Calculated properties

| Compound | Space group | Method | DOS at E_F with SOC [per eV per atom] |
|---|---|---|---|
| intermetallic Pd₃PtCu₄ | P4/mmm | DFT (r2SCAN) | 0.58 |